Formula, Symmetry, Theory, Remark, Energy of mixing from Pb2Si3Ge5 and Zr2Si3Ge5 in the I-4m2 structure [meV/atom]
ZrPbSi3Ge5, #44, r2SCAN meta-GGA, doubtful: the cell and its end members may not have kept one structure, 1.189